{"compound": "YIn2Bi", "space_group": "P4/mmm, tetragonal", "method": "r2SCAN+rVV10", "smallest indium–indium separation d_min [Å]": 3.29, "shortest Y–Bi bond length [Å]": 3.29}